Computed values

At the DFT (PBE) level, caesium tin iodide (space group #62) shows a theoretical least direct gap of 2.17 eV.

At the HSE06 hybrid DFT level, lead bromoiodide (space group #62) shows a theoretical least direct gap of 3.45 eV.

At the r2SCAN meta-GGA level, NaAgO2 (sodium silver oxide) (space group #12) shows a theoretical least direct gap of 1.36 eV.

According to r2SCAN meta-GGA, GdNb3Te6 (gadolinium niobium telluride) (space group #8) has a theoretical least direct gap of 0.39 eV.

At the HSE06 hybrid DFT level, KNbI6 (potassium niobium iodide) (space group #148) shows a theoretical least direct gap of 1.36 eV.

At the HSE06 hybrid DFT level, Cs2RbAsF6 (space group #225) shows a theoretical least direct gap of 5.83 eV, a density of 4.17 g/cm³ and an energy above competing phases of 58 meV/atom.

At the HSE06 hybrid DFT level, Na2TeI6 (space group #162) shows a theoretical least direct gap of 2.46 eV.

According to HSE06 hybrid DFT, Cd3PI3 (space group #6) has a theoretical least direct gap of 2.31 eV.

At the HSE06 hybrid DFT level, ordered Cs1.5Rb0.5O (space group #166) shows a theoretical least direct gap of 1.67 eV.

At the r2SCAN meta-GGA level, CsNaSiO3 (space group C2/m) shows a theoretical least direct gap of 4.36 eV.

At the r²SCAN+rVV10 level, K3I6Br (space group #12) shows a theoretical least direct gap of 1.91 eV.

At the DFT (PBE) level, BaSrSnS4 (barium strontium tin sulfide) (space group #40) shows a theoretical least direct gap of 2.46 eV.

At the r²SCAN+rVV10 level, protactinium(IV) chloride (space group #141) shows a theoretical least direct gap of 0.88 eV.

At the HSE06 hybrid DFT level, AgScTe2 (space group R-3m) shows a theoretical least direct gap of 1.72 eV.

According to HSE06 hybrid DFT, TlLu2CuS4 (thallium lutetium copper sulfide) (space group #10) has a theoretical least direct gap of 1.95 eV.

At the HSE06 hybrid DFT level, caesium uranate (space group #139) shows a theoretical least direct gap of 3.81 eV.

According to HSEsol, Cs3Sn3SiCl13 (space group #146) has a theoretical least direct gap of 4.53 eV, a theoretical band gap with spin-orbit coupling of 4.40 eV, a density of 2.71 g/cm³ and an energy above competing phases of 39 meV/atom.

At the HSE06 hybrid DFT level, Li2SnBr6 (lithium tin bromide) (space group #148) shows a theoretical least direct gap of 2.96 eV.

According to r2SCAN meta-GGA, SnRuSe (tin ruthenium selenide) (space group #31) has a theoretical least direct gap of 0.43 eV.

At the HSE06 hybrid DFT level, K3NaPt2As4 (potassium sodium platinum arsenide) (space group #7) shows a theoretical least direct gap of 1.37 eV.

At the HSE06 hybrid DFT level, La3Mg2NbO9 (lanthanum magnesium niobium oxide) (space group #164) shows a theoretical least direct gap of 4.46 eV.

At the HSE06 hybrid DFT level, Li2ZnGeS4 (space group #82) shows a theoretical least direct gap of 4.01 eV, a density of 2.88 g/cm³ and an energy above competing phases of -23 meV/atom. When Li2ZnGeS4 (α, orthorhombic) is measured, the density is 2.922 g/cm³ (calculated from X-ray cell). When Li2ZnGeS4 (β, monoclinic, Pc) is measured, the band gap is 3.49 eV.

According to HSE06 hybrid DFT, Hg5Al2I2Cl6 (space group #2) has a theoretical least direct gap of 1.72 eV.

At the r²SCAN+U level, Sr4MnO5 (space group R3m) shows a theoretical least direct gap of 0.50 eV.

According to HSE06 hybrid DFT, RhVO4 (space group P21) has a theoretical least direct gap of 1.50 eV.

At the r²SCAN+rVV10 level, CaIr2O4 (calcium iridium oxide) (space group #166) shows a theoretical least direct gap of 2.15 eV.

According to HSEsol, CsSr2Br5 (cesium strontium bromide) (space group #140) has a theoretical least direct gap of 5.68 eV, a density of 4.31 g/cm³ and an energy above competing phases of 14 meV/atom.

According to HSE06 hybrid DFT, Li3AlSiO5 (space group #8) has a theoretical least direct gap of 7.56 eV.

According to HSE06 hybrid DFT, Cu2SiSe3 (space group #36) has a theoretical least direct gap of 1.83 eV, a density of 5.14 g/cm³ and an energy above competing phases of -22 meV/atom. Experimentally, Cu2SiSe3 (β, monoclinic, Cc) has a density of 5.15 g/cm³.

According to r²SCANh, NaAs3O4Cl2 (space group #1) has a theoretical least direct gap of 4.66 eV and a density of 2.98 g/cm³.

According to HSE06 hybrid DFT, BiCuSe2 (bismuth copper selenide) (space group #166) has a theoretical least direct gap of 1.02 eV.

At the HSE06 hybrid DFT level, TaICl3 (space group #71) shows a theoretical least direct gap of 2.15 eV.